DFT results

With r2SCAN shifted to the HSE06 gap, we obtain for BiAu5S4 (space group P-1) a calculated blueshift of the absorption onset from the bandgap of 0.30 eV, a direct optical absorption onset E$_{onset}$ at 10 μm⁻¹ of 1.79 eV, an α$_{dir}$(589 nm) of 17 per μm and a limiting efficiency of a 0.5-micrometre-thick solar cell based on the direct absorption spectrum of 16.4 %.

With r2SCAN shifted to the HSE06 gap with spin–orbit coupling, we obtain for HfPbNa₂Te₄ (space group #10) a calculated blueshift of the absorption onset from the bandgap of 0.36 eV, a direct optical absorption onset E$_{onset}$ at 10 μm⁻¹ of 1.87 eV and a limiting efficiency of a 0.5-micrometre-thick solar cell based on the direct absorption spectrum of 16.0 %.

With r2SCAN+U shifted to the HSE06 gap, we obtain for KCeBr3 (space group C2/m) a calculated blueshift of the absorption onset from the bandgap of 0.32 eV and a direct optical absorption onset E$_{onset}$ at 10 μm⁻¹ of 1.40 eV.

Calculations on CsNaOsO$_4$ (space group I-4, No. 82) with r2SCAN shifted to the HSE06 gap yield a calculated blueshift of the absorption onset from the bandgap of 0.08 eV, a direct optical absorption onset E$_{onset}$ at 10 μm⁻¹ of 2.71 eV, an α$_{dir}$(589 nm) of 0.00 per μm and a limiting efficiency of a 0.5-micrometre-thick solar cell based on the direct absorption spectrum of 6.2 %.

With r2SCAN+rVV10 shifted to the HSE06 gap, we obtain for Sr$_2$GeAs$_2$ (space group P2$_1$/c, No. 14) a calculated blueshift of the absorption onset from the bandgap of 0.39 eV, a direct optical absorption onset E$_{onset}$ at 10 μm⁻¹ of 1.65 eV, an α$_{dir}$(589 nm) of 23 per μm and a limiting efficiency of a 0.5-micrometre-thick solar cell based on the direct absorption spectrum of 20.9 %.

With r2SCAN shifted to the HSE06 gap, we obtain for CaCd4O5 (space group I4/m) a calculated blueshift of the absorption onset from the bandgap of 1.04 eV, a direct optical absorption onset E$_{onset}$ at 10 μm⁻¹ of 3.28 eV, an α$_{dir}$(589 nm) of 0.00 per μm and a limiting efficiency of a 0.5-micrometre-thick solar cell based on the direct absorption spectrum of 5.1 %.

With r2SCAN+rVV10 shifted to the HSE06 gap, we obtain for PtIr$_2$(NH$_3$)$_{10}$Cl$_{10}$ (space group C2/m, No. 12) a calculated blueshift of the absorption onset from the bandgap of 0.28 eV, a direct optical absorption onset E$_{onset}$ at 10 μm⁻¹ of 2.48 eV, an α$_{dir}$(589 nm) of 0.50 per μm and a limiting efficiency of a 0.5-micrometre-thick solar cell based on the direct absorption spectrum of 14.1 %.

Calculations on MgCo$_4$O$_8$ (space group R3m, No. 160) with r2SCAN+U shifted to the HSE06 gap yield a calculated blueshift of the absorption onset from the bandgap of 0.22 eV, a direct optical absorption onset E$_{onset}$ at 10 μm⁻¹ of 2.26 eV, an α$_{dir}$(589 nm) of 0.73 per μm and a limiting efficiency of a 0.5-micrometre-thick solar cell based on the direct absorption spectrum of 18.9 %.

Calculations on BaCaCuO$_3$ (space group C2/m, No. 12) with r2SCAN shifted to the HSE06 gap yield a calculated blueshift of the absorption onset from the bandgap of 0.66 eV, a direct optical absorption onset E$_{onset}$ at 10 μm⁻¹ of 3.30 eV, an α$_{dir}$(589 nm) of 0.00 per μm and a limiting efficiency of a 0.5-micrometre-thick solar cell based on the direct absorption spectrum of 1.9 %.

Calculations on LiMoF6 (space group C2/m) with r2SCAN+U shifted to the HSE06 gap yield a calculated blueshift of the absorption onset from the bandgap of 0.07 eV, a direct optical absorption onset E$_{onset}$ at 10 μm⁻¹ of 5.46 eV, an α$_{dir}$(589 nm) of 0.00 per μm and a limiting efficiency of a 0.5-micrometre-thick solar cell based on the direct absorption spectrum of 4.4 %.

With r2SCAN+rVV10 shifted to the HSE06 gap, we obtain for NaTl$_3$Pu$_2$Se$_6$ (space group C2/m, No. 12) a calculated blueshift of the absorption onset from the bandgap of 0.14 eV, a direct optical absorption onset E$_{onset}$ at 10 μm⁻¹ of 1.40 eV, an α$_{dir}$(589 nm) of 21 per μm and a limiting efficiency of a 0.5-micrometre-thick solar cell based on the direct absorption spectrum of 24.5 %.

Calculations on Tl$_2$UV$_2$S$_6$ (space group C2/m, No. 12) with r2SCAN shifted to the HSE06 gap yield a calculated blueshift of the absorption onset from the bandgap of 0.12 eV, a direct optical absorption onset E$_{onset}$ at 10 μm⁻¹ of 0.91 eV, an α$_{dir}$(589 nm) of 23 per μm and a limiting efficiency of a 0.5-micrometre-thick solar cell based on the direct absorption spectrum of 22.1 %.

With r2SCAN shifted to the HSE06 gap, we obtain for 2-MnP4 (space group P-1) a calculated blueshift of the absorption onset from the bandgap of 0.25 eV, a direct optical absorption onset E$_{onset}$ at 10 μm⁻¹ of 2.48 eV, an α$_{dir}$(589 nm) of 3.7 per μm and a limiting efficiency of a 0.5-micrometre-thick solar cell based on the direct absorption spectrum of 24.4 %.

With r2SCAN+rVV10 shifted to the HSE06 gap, we obtain for Ba3P2S8 (space group R-3m) a calculated blueshift of the absorption onset from the bandgap of 0.49 eV, a direct optical absorption onset E$_{onset}$ at 10 μm⁻¹ of 4.02 eV, an α$_{dir}$(589 nm) of 0.00 per μm and a limiting efficiency of a 0.5-micrometre-thick solar cell based on the direct absorption spectrum of 3.0 %.

With r2SCAN shifted to the HSE06 gap with spin–orbit coupling, we obtain for C$_8$H$_{22}$I$_4$N$_2$Pb (space group P2$_1$/c, No. 14) a calculated blueshift of the absorption onset from the bandgap of 0.00 eV, a direct optical absorption onset E$_{onset}$ at 10 μm⁻¹ of 2.87 eV, an α$_{dir}$(589 nm) of 2.4 per μm and a limiting efficiency of a 0.5-micrometre-thick solar cell based on the direct absorption spectrum of 20.1 %.

Calculations on Rb$_2$PaS$_3$ (space group C2/m, No. 12) with r2SCAN+rVV10 shifted to the HSE06 gap yield a calculated blueshift of the absorption onset from the bandgap of 0.30 eV, a direct optical absorption onset E$_{onset}$ at 10 μm⁻¹ of 4.78 eV, an α$_{dir}$(589 nm) of 0.00 per μm and a limiting efficiency of a 0.5-micrometre-thick solar cell based on the direct absorption spectrum of 8.3 %.

With r2SCAN+rVV10 shifted to the HSE06 gap, we obtain for Tl$_3$Ce$_2$PuS$_6$ (space group C2/m, No. 12) a calculated blueshift of the absorption onset from the bandgap of 0.20 eV, a direct optical absorption onset E$_{onset}$ at 10 μm⁻¹ of 4.26 eV, an α$_{dir}$(589 nm) of 0.00 per μm and a limiting efficiency of a 0.5-micrometre-thick solar cell based on the direct absorption spectrum of 5.4 %.

With r2SCAN shifted to the HSE06 gap, we obtain for NiZr$_2$S$_4$ (space group Cm, No. 8) a calculated blueshift of the absorption onset from the bandgap of 0.21 eV, a direct optical absorption onset E$_{onset}$ at 10 μm⁻¹ of 1.59 eV, an α$_{dir}$(589 nm) of 43 per μm and a limiting efficiency of a 0.5-micrometre-thick solar cell based on the direct absorption spectrum of 21.9 %.

With r2SCAN+rVV10 shifted to the HSE06 gap, we obtain for RbK₅O₂Cl₂ (space group Amm2, no. 38) a calculated blueshift of the absorption onset from the bandgap of 0.10 eV, a direct optical absorption onset E$_{onset}$ at 10 μm⁻¹ of 5.18 eV, an α$_{dir}$(589 nm) of 0.00 per μm and a limiting efficiency of a 0.5-micrometre-thick solar cell based on the direct absorption spectrum of 13.2 %.

With r2SCAN+rVV10 shifted to the HSE06 gap, we obtain for K2YbCdAs2 (space group P-4m2) a calculated blueshift of the absorption onset from the bandgap of 0.08 eV, a direct optical absorption onset E$_{onset}$ at 10 μm⁻¹ of 1.57 eV, an α$_{dir}$(589 nm) of 18 per μm and a limiting efficiency of a 0.5-micrometre-thick solar cell based on the direct absorption spectrum of 27.5 %.

Calculations on AgBiSnS3 (space group P21/m) with r2SCAN+rVV10 shifted to the HSE06 gap yield a calculated blueshift of the absorption onset from the bandgap of 0.12 eV, a direct optical absorption onset E$_{onset}$ at 10 μm⁻¹ of 2.15 eV, an α$_{dir}$(589 nm) of 9.2 per μm and a limiting efficiency of a 0.5-micrometre-thick solar cell based on the direct absorption spectrum of 26.9 %.

Calculations on Ba$_7$Rh(BO$_3$)$_6$ (space group R-3, No. 148) with r2SCAN shifted to the HSE06 gap yield a calculated blueshift of the absorption onset from the bandgap of 0.25 eV, a direct optical absorption onset E$_{onset}$ at 10 μm⁻¹ of 2.27 eV, an α$_{dir}$(589 nm) of 2.8 per μm and a limiting efficiency of a 0.5-micrometre-thick solar cell based on the direct absorption spectrum of 17.7 %.

Calculations on Cs$_2$YbIBrCl$_2$ (space group I4mm, No. 107) with r2SCAN shifted to the HSE06 gap with spin–orbit coupling yield a calculated blueshift of the absorption onset from the bandgap of 0.13 eV, a direct optical absorption onset E$_{onset}$ at 10 μm⁻¹ of 3.52 eV, an α$_{dir}$(589 nm) of 0.00 per μm and a limiting efficiency of a 0.5-micrometre-thick solar cell based on the direct absorption spectrum of 7.7 %.

Calculations on ErHo₅N₆ (space group #12) with r2SCAN shifted to the HSE06 gap (remark: 4f levels left out) yield a calculated blueshift of the absorption onset from the bandgap of 0.47 eV, a direct optical absorption onset E$_{onset}$ at 10 μm⁻¹ of 1.45 eV, an α$_{dir}$(589 nm) of 21 per μm and a limiting efficiency of a 0.5-micrometre-thick solar cell based on the direct absorption spectrum of 18.8 %.